Q: What does HSE06 give for interstitial H in the near-interface region of the Al2O3/GaN(0001) system (1.3 Å into the GaN from interface 1, the Ga face, (0001), of GaN against Al2O3, bonded to 1 N at charge +1, bonded to 1 Ga at charge -1) (remark: one site in one model; its depth differs with its charge; this method missed its lab check; includes rebonding)?
A: The mass-weighted displacement ΔQ between charge states +1 and -1 is 7.4 amu^½ Å.

Task: estimate the r²SCAN+rVV10 result for the etch step (*NH)(*O)SiF2 + H2O(g) → (*NH)SiF2(OH) + *OH (H2O breaking the Si-O back bond; once the site has reacted with 1 HF) on amorphous Si2N2O surface with 1.7 NH2/nm², 3.4 OH/nm² and 3.4 NH/nm² (at the Si that starts bonded to F at 1.58, F at 1.60, O at 1.62 and N at 1.68 Å, whose 1.62 Å bond breaks, 1.18 nm² cell) (remark: its edge-sharing tetrahedra may be unusually reactive; one patch of a glass that a learned potential made; one site of one small amorphous model; the surface is metastable, as it has a lower form).
Answer: ZPE correction to ΔE_rxn (product relative to separated reactants) 0.07 eV

Task: estimate the ωB97M-V//r²SCAN+rVV10 with a CCSD(T) cluster correction result for the reaction O-H* + (O)2Si(SiCl3)Cl* → (O)3Si(SiCl3)* + HCl (later ligand exchange; following O-H* + Si2Cl6 → O-Si(SiCl3)Cl2* + HCl and then O-H* + O-Si(SiCl3)Cl2* → (O)2Si(SiCl3)Cl* + HCl; the grafted Si is bonded to two O of the surface; SiCl3 = trichlorosilyl) on amorphous SiO2 with 4.1×10¹⁴ OH/cm² (1.45 nm² cell) (remark: r2SCAN+rVV10 missed its lab check on barriers; may be largely strain; one patch of a glass that a learned potential made).
Answer: activation barrier 2.92 eV and energy barrier of the reverse surface reaction, from adsorbed products 1.14 eV

Q: What does PBE0-D3(BJ)//ωB97X-D3(BJ) give for the gas-phase ion-pair formation e⁻ + Se(SiH3)Cl → SeCl⁻ + SiH3⁺ + e⁻ (remark: not checked against measurements)?
A: The thermodynamic threshold energy at 0 K is 8.82 eV.

Q: What does RPBE + Boltzmann transport with electron-phonon scattering give for B2 MgTl (remark: the same calculation in r2SCAN missed its lab check on Hall coefficients for a constant mean free path)?
A: The weak-field ordinary Hall coefficient at 295 K is -0.620 ×10⁻¹⁰ m³/C and the lattice-scattering-limited Hall mobility at 295 K is 4.5 cm² V⁻¹ s⁻¹.

Q: What does r²SCAN+rVV10 give for MeSO3H adsorbed on Si(100)-(2×1), with one Cl on each dimer atom (coverage 0.85 per nm², intact) (remark: not checked against measurements)?
A: The E_ad (negative values indicate attraction to the surface) is -0.32 eV.

Task: estimate the ωB97M-V without VV10//ωB97X-D3(BJ) result for gaseous Ru(CO)2(PF3) (name: dicarbonyl(trifluorophosphine)ruthenium) (remark: not checked against measurements).
Answer: electronic contribution to the mean static polarizability 14.0 Å³

Task: estimate the rev-vdW-DF2 result for CH3CH(CH2)CH3-covered Al-terminated Al3Ta(110) (1.4 nm² cell) (remark: not checked against measurements).
Answer: average formation energy per adsorbed species at 0.7 per square nanometre, relative to CH4 and H2 in the gas phase 2.12 eV, average formation energy per adsorbed species at 1.4 per square nanometre, relative to CH4 and H2 in the gas phase 2.05 eV, average formation energy per adsorbed species at 2.2 per square nanometre, relative to CH4 and H2 in the gas phase 2.09 eV, average formation energy per adsorbed species at 2.9 per square nanometre, relative to CH4 and H2 in the gas phase 2.08 eV, average formation energy per adsorbed species at 3.6 per square nanometre, relative to CH4 and H2 in the gas phase 2.10 eV and average formation energy per adsorbed species at 4.3 per square nanometre, relative to CH4 and H2 in the gas phase 2.17 eV

Q: What does r²SCAN with semicore states give for an O atom (bonded to 3 In and 1 Zn at 1.99 to 2.35 Å) in amorphous In-Zn oxide (In:Zn = 1:2) (defect-free, quenched sample 2) (remark: such values missed their lab check; a learned potential made the glass)?
A: The C_Q(¹⁷O) is 2.16 MHz.

Q: What does transition-state theory on r²SCAN+rVV10 give for tetrakis(dimethylamido)zirconium adsorbed on a full inhibitor layer of acetylacetone (enol) (bound by Hacac → C5H7O2* + ½ H2; 3.4 per nm²), less one molecule per cell, on bare (100) face of TiN (1.78 nm² cell) (remark: not checked against measurements; with estimated vibrations)?
A: The Arrhenius parameter E_a of molecular desorption at 250 °C is 0.67 eV, the log₁₀ of the Arrhenius prefactor for desorption of the intact molecule, in s⁻¹, at 250 °C is 19.0, the log10 of the rate coefficient for molecular desorption in s⁻¹ at 150 °C is 11.0 and the log10 of the rate coefficient for molecular desorption in s⁻¹ at 250 °C is 12.5.

Task: estimate the HSE06 (relaxed in HSE06) result for O-site vacancy in amorphous quaternary In–Ga–Zn–O, In:Ga:Zn = 4:1:1 (174-atom sample no. 2) (remark: a learned potential made the glass; not checked against measurements; the highest saddle's energy is only estimated; corrected for the glass's own relaxation).
Answer: migration energy for long-range transport measured from the global-minimum site, charge state +2 1.54 eV

Task: estimate the ωB97M-V/SMD//B3LYP-D4 result for the first intermediate in the aqueous cleavage of the Hf-O bond of Hf(OH)3-OAl(OH)2(H2O) (a cluster model of doped or mixed HfO2) by H3PO4 (3 further explicit waters, etchant at 1 mol/L, a path on which the metal first binds the new group; at this point: with the bond whole and a new group other than water on the metal).
Answer: Wiberg bond index of the Hf–O bond to the leaving group 0.48, IAO partial charge of the central Hf 1.79 e and IAO-derived partial atomic charge on the O being displaced -0.84 e